Calculated properties

With r2SCAN+rVV10, we obtain for a 2D form of tungsten disulfide (WS2) (parallel bilayer, S-on-S stacking) a computed lowest direct bandgap of 2.049 eV. Calculations on a sheet of InGaSeTe (two layers, turned 180°, Se over Te) with PBE0@PBE yield a computed lowest direct bandgap of 1.415 eV. Calculations on a 2D form of cadmium chloride (CdCl2) (parallel-stacked bilayer, Cl on top of Cd) with SCAN yield a computed lowest direct bandgap of 4.333 eV. With DFT-LDA, we obtain for a 2D form of tungsten diselenide (WSe2) (untwisted bilayer, Se facing a hollow of the other layer) a computed lowest direct bandgap of 1.665 eV.